We ran r2SCAN meta-GGA on a Si-site vacancy in CaSi₂ [#166] (remark: not checked against measurements) and found that its migration volume (in the basal plane) is -7.8 Å³, its Vineyard attempt frequency (in the basal plane) is 31 THz and its magnitude of the saddle's imaginary frequency (in the basal plane) is 3.9 THz.
When the reaction OH* + EtSH → SEt* + H2O (EtSH = ethanethiol) on amorphous Al₂O₃ film surface with an areal OH density of 7.2/nm² (cell footprint 1.11 nm², gas pressure set to 10 Pa) is calculated with transition-state theory on optB88-vdW//r²SCAN+rVV10 (remark: r2SCAN+rVV10 missed its lab check on sticking probabilities; an unconfirmed saddle; one patch of a glass that a learned potential made; other bonds change too; the slab has a lower form; with estimated vibrations), the log10 of the net rate per site in s⁻¹, ignoring competing reactions (150 °C) is -8.6, the log10 of the net rate per site in s⁻¹, ignoring competing reactions (250 °C) is -6.4, the log10 of the net rate per site in s⁻¹, ignoring competing reactions (350 °C) is -4.8 and the log10 of the net rate per site in s⁻¹, ignoring competing reactions (450 °C) is -3.7.
When an O monovacancy close to the am-Al₂O₃/beta-Ga₂O₃(2̄01) heterointerface (1.1 Å into the amorphous Al2O3 from interface 1, total charge +2, reaction: H in the O vacancy + H on a nearby anion → the vacancy + H2) is calculated with HSE06 hybrid DFT (remark: one path at one site in one model; the reactants have a lower arrangement; the products have a lower arrangement; not checked against measurements), the reaction energy (final less initial state) is 0.22 eV.
We ran PBEsol on HSE06 geometries on C substituting for Si next to a N-site vacancy in β-Si₃N₄ (charge 0, spin 1/2, on the N site with 3 Si at a mean 1.73 Å, about Cs symmetry, nucleus: N with 1 C at 1.46 Å and 2 Si at 1.76 to 1.78 Å, 1.46 Å from the atom with the most spin, mean of 2 alike) (remark: the sign means little, as η is near 1) and found that its quadrupole coupling eQVzz/h of ¹⁴N is -3.27 MHz.
We ran HSE06 hybrid DFT on a Ga atom (bonded to 4 N at 1.95 Å; 5.9 Å into the GaN from the interface at the Ga face (0001) of GaN) in a stack of slab of GaN with SiO₂-covered polar faces (remark: one small model of the interface) and found that its intrinsic-atomic-orbital (IAO) charge of Ga (ground state) is 0.86 e.
We ran r²SCAN+rVV10 on the etch step (*Si)2(*SiCl)Si• + CF3I(g) → (*Si)2(*SiCl)SiI + CF3(g) (the dangling bond taking I from CF3I) on Si(100)-(2×1), with one Cl on each dimer atom (1.18 nm² cell) (remark: its k-points omit Γ, so the gap may be too wide) and found that its theoretical gap of the thin slab with its surface states (before the step) is 1.12 eV and its theoretical gap of the thin slab with its surface states (after the step, with any gaseous product gone) is 1.50 eV.
We ran B2GP-PLYP-D3(BJ)//ωB97X-D3(BJ) on the gas-phase dissociative electron attachment e⁻ + IrO2H2 → IrO2H⁻ + H (remark: not checked against measurements) and found that its thermochemical threshold energy at 0 K is -0.08 eV.
We ran r²SCAN with semicore states on a Ga atom (bonded to 5 O at 1.83 to 2.13 Å) in amorphous form of Ga₂O₃ (defect-free quenched configuration #1) (remark: such values missed their lab check; a learned potential made the glass) and found that its quadrupole coupling C_Q of ⁷¹Ga is -19.0 MHz.
When the gas-phase reaction Al(CH3)2Cp → Al(CH3) + cyclo[CH(CH3)CHCHCHCH] is calculated with transition-state theory on ωB97M-V//PBE0-D3(BJ) with Lindemann falloff (remark: this method missed its lab check on main-group rates), the log10 of the rate constant in s⁻¹ (300 °C, in 100 Pa of N2) is -16.4.
When sphalerite-type AlN with Sc occupying 16.7% of the cation sublattice (fully relaxed Al₄₀Sc₈N₄₈ supercell, one special quasi-random structure) is calculated with r²SCAN+rVV10, the mean Bader charge of Al is 2.49 e, the mean Bader charge of Sc is 1.87 e and the mean Bader charge of N is -2.38 e.
When cation-anion co-doped bulk Al₀.₇₅Sc₀.₂₅N in the graphite-like hexagonal phase (sheets held planar, Zn replacing 8.33% of cations and O replacing 8.33% of anions) (fully relaxed Al₃₂Sc₁₂Zn₄N₄₄O₄ supercell, one special quasi-random structure) is calculated with r²SCAN+rVV10, the mean Bader charge of Al is 2.52 e, the mean Bader charge of Zn is 1.17 e, the mean Bader charge of Sc is 1.89 e, the mean Bader charge of N is -2.31 e and the mean Bader charge of O is -1.56 e.
When the gas-phase reaction TiCl(NH2)3 → TiCl(NH2)2 + NH2 is calculated with PBE0-D3(BJ), the Ti-N distance to the leaving ligand in the reactant is 1.872 Å, the total Wiberg-Mayer bond order to the leaving ligand is 1.12, the relaxed force constant of the bond that breaks is 346 N/m, the Bader charge on the leaving ligand in the reactant is -0.50 e and the electronic dissociation energy to unrelaxed fragments is 386 kJ/mol.
When a free pair of neutral potassium and rubidium atoms (energies in the center-of-mass system, classical scattering by the repulsive branch of the lowest state identified) is calculated with scalar-relativistic Hartree-Fock (remark: not checked against measurements), the momentum-transfer cross section (at 100 eV) is 4.77 Å², the momentum-transfer cross section (at 300 eV) is 2.63 Å², the momentum-transfer cross section (at 1000 eV) is 1.23 Å² and the momentum-transfer cross section (at 3000 eV) is 0.586 Å².
When O substituting for C next to P substituting for C in 4H-SiC (ground-state configuration in each charge state) is calculated with HSE06 hybrid DFT (remark: not checked against measurements), the change in formation energy at a hydrostatic volume change of -1.5% (charge +1, Fermi level at the valence band top) is 285 meV, the change in formation energy at a hydrostatic volume change of +1.5% (charge +1, Fermi level at the valence band top) is -280 meV, the change in formation energy at -2% biaxial strain in the (001) plane (charge +1, Fermi level at the valence band top) is 652 meV, the change in formation energy at +2% biaxial strain in the (001) plane (charge +1, Fermi level at the valence band top) is -529 meV, the change in formation energy at -1% strain under uniaxial stress along [100] in the most favourable orientation (charge +1, Fermi level at the valence band top) is 35 meV and the change in formation energy at +1% strain under uniaxial stress along [100] in the most favourable orientation (charge +1, Fermi level at the valence band top) is -175 meV.
When the water-solvated [Ta(HPO₄)(OH)₃(H₂O)₂] complex (distorted octahedral, singlet, ligand bound by 1 phosphoryl O, protonated at phosphoryl O; ligand, in any protonation state: phosphate) is calculated with ωB97M-V/SMD//B3LYP-D4 with no outer waters, the Wiberg bond order from Ta to the ligand's phosphoryl O is 0.75, the lowest Wiberg bond order from Ta to hydroxide is 0.97, the highest Wiberg bond order from Ta to hydroxide is 1.02, the lowest Wiberg bond order from Ta to water is 0.31 and the highest Wiberg bond order from Ta to water is 0.39.
We ran rev-vdW-DF2 on free-standing 2H-MoTe₂ monolayer with an adsorbed K atom (remark: depends on the cell's size; a carrier spreads over the cell; not checked against measurements) and found that its binding energy of the free neutral atom to the sheet (positive if bound) is 1.33 eV.
We ran rev-vdW-DF2 on CH₃CHCH₃* → CH₃CCH₃* + H* on Co/Si-terminated CoSi(100) (remark: this method missed its lab check) and found that its activation barrier from the adsorbed reactant is 0.49 eV.
When a stack of MoS2, WS2 and WS2 (bottom to top) in AbA BaB CbC stacking (stacking sequence read from the bottom up, capital letters denote anions, lattice-matched by strain) is calculated with rev-vdW-DF2 (remark: not checked against measurements), the lattice constant is 3.168 Å, the interlayer binding energy (per interface) is 22.57 meV/Å², the electrostatic potential step (vacuum above minus below) is 96.1 mV and the out-of-plane 2D polarization (positive upward) is 0.851 pC/m.
When an O vacancy near the SiO₂/4H-SiC interface on the polar basal-plane faces (0.4 Å into the amorphous SiO2 from interface 2, the C face, (000-1), of 4H-SiC against SiO2, total charge 0, reaction: Si-C + H2 → Si-H + H-C) is calculated with r²SCAN + harmonic transition-state theory (remark: one path at one site in one model; only H's modes are counted; no tunnelling; not checked against measurements), the kinetic isotope effect on the forward rate, hydrogen over deuterium (at 125 °C) is 1.7, the kinetic isotope effect on the forward rate, hydrogen over deuterium (at 400 °C) is 1.8, the kinetic isotope effect on the reverse rate, hydrogen over deuterium (at 125 °C) is 3.0 and the kinetic isotope effect on the reverse rate, hydrogen over deuterium (at 400 °C) is 2.0.
When the gas-phase dissociative ionization e⁻ + ZnEt2(py) → ZnEt2⁺ + pyridine + 2 e⁻ (py: pyridine) is calculated with B2GP-PLYP-D3(BJ)//ωB97X-D3(BJ) (remark: not checked against measurements), the thermochemical threshold energy at 0 K is 8.53 eV.
When O vacancy in amorphous In–Ga–Zn–O with a cation ratio In:Ga:Zn of 5:1:3 (168-atom model no. 6) is calculated with DD-PBE0 (remark: a learned potential made the glass; not checked against measurements), the long-range migration barrier from the deepest site (charge +2) is 1.36 eV.
We ran harmonic transition-state theory on RPBE//rev-vdW-DF2 on the dissociation step *Al(CH₃)₂Cl → *Al(CH₃)Cl + *CH₃ on the (110) facet of RhAl terminated by both Al and Rh and found that its log10 of the forward rate constant in s⁻¹ (200 °C) is 12.6, its log10 of the forward rate constant in s⁻¹ (300 °C) is 12.6, its log10 of the forward rate constant in s⁻¹ (400 °C) is 12.6, its log10 of the backward rate constant in s⁻¹ (300 °C, per site at unit coverages) is 10.5 and its log10 of the reaction probability per collision from the gas (300 °C) is -1.2.
When Ru in place of one Si atom in the top plane of the Si-terminated ZrSi2(021) surface (axes c < a < b) is calculated with rev-vdW-DF2, the height of Ru above the clean surface's top atoms is 0.02 Å, the displacement of Ru from the lattice site is 0.03 Å, the distance from Ru to the nearest Si is 2.34 Å, the distance from Ru to the nearest Zr is 2.73 Å, the Bader charge of Ru is -1.04 e and the largest displacement of a host atom is 0.07 Å.
We ran harmonic transition-state theory on rev-vdW-DF2 on CH₃NH* → CH₃N* + H* on N/Ti-terminated TiN(100) (remark: this method missed its lab check on barriers) and found that its log10 of the forward rate constant in s⁻¹ (200 °C) is -1.4, its log10 of the forward rate constant in s⁻¹ (300 °C) is 1.1, its log10 of the forward rate constant in s⁻¹ (400 °C) is 2.9 and its log10 of the backward rate constant in s⁻¹ (300 °C, per site at unit coverages) is 8.5.
We ran r²SCAN+rVV10 on t-Hf₀.₅Zr₀.₅O₂:Ba (P42/nmc) with 3.12% Ba on the cation sublattice and 1.56% charge-compensating V_O on the O sublattice (epitaxially strained to the (001) plane of the polar phase at +3% biaxial strain, in its own lowest-energy orientation, single Zr₁₆Hf₁₅BaO₆₃ SQS) (remark: not checked against measurements; the tetragonal cell is distorted, and is tetragonal only on average) and found that its mean optical permittivity is 4.76.
When a free pair of neutral fluorine and vanadium atoms (most stable electronic state found, E = 0 for the dissociated atoms) is calculated with scalar-relativistic LDA (remark: not checked against measurements), the interaction energy (0.4 Å apart) is 891.2 eV, the interaction energy (0.45 Å apart) is 644.0 eV, the interaction energy (0.5 Å apart) is 461.9 eV, the interaction energy (0.6 Å apart) is 240.4 eV, the interaction energy (0.7 Å apart) is 130.8 eV and the interaction energy (0.8 Å apart) is 74.62 eV.
We ran rev-vdW-DF2 on the surface reaction HI* + O* → OH* + I* on the Si-terminated tetragonal MoSi₂(112) surface (remark: not checked against measurements) and found that its reaction energy (each species adsorbed separately) is -1.71 eV.
When the dissociation of adsorbed SiH₃Cl into adsorbed SiH₃ and Cl on Mo(111) is calculated with RPBE//rev-vdW-DF2 (remark: it probably has a faster way to split), the activation barrier from the adsorbed reactant is 0.09 eV and the energy of the transition state relative to the gas-phase reactant is -1.06 eV.
We ran r²SCAN on HSE06 geometries on Ga on the Zn site next to an In-site vacancy in InGaZnO₄ [#10] (Ga and Zn ordered in rows, charge -1, spin 1/2, on the In site with 6 O at a mean 2.19 Å, about Cs symmetry, nucleus: In with 6 O at 2.10 to 2.27 Å, 2.22 Å from the atom with the most spin, mean of 2 alike) and found that its quadrupole coupling eQVzz/h of ¹¹⁵In is 140 MHz and its net spin on the atom (in its Voronoi cell) is -0.006 electrons.
We ran harmonic transition-state theory on r²SCAN+rVV10//rev-vdW-DF2 on the dissociation of adsorbed CH₂CH(CH)O into adsorbed CH₂CH(C)O and H on Rh(211) (remark: the same calculation in rev-vdW-DF2 missed its lab check on barriers; the slab's lower magnetic state isn't used) and found that its log10 of the forward rate constant in s⁻¹ (200 °C) is 9.2, its log10 of the forward rate constant in s⁻¹ (300 °C) is 10.0, its log10 of the forward rate constant in s⁻¹ (400 °C) is 10.5 and its log10 of the backward rate constant in s⁻¹ (300 °C, per site at unit coverages) is 4.5.
We ran ωB97M-V//ωB97X-D3(BJ) on anion dissociation (ZrCl₄(OH₂)⁻ → ZrCl₃(OH₂) + Cl⁻, gas phase) (remark: not checked against measurements) and found that its dissociation energy at 0 K is 2.66 eV.
When B migration by the interstitial mechanism in hcp Ru [P63/mmc] (path: the lowest for long-range travel along one line) is calculated with r2SCAN meta-GGA (remark: the same calculation in PBEsol missed its lab check), the lowest principal value of the saddle's elastic dipole less the ground state's orientation average (positive if it expands the crystal) is -12.8 eV, the middle principal value of the saddle's elastic dipole less the ground state's orientation average (positive if it expands the crystal) is 11.5 eV and the highest principal value of the saddle's elastic dipole less the ground state's orientation average (positive if it expands the crystal) is 11.5 eV.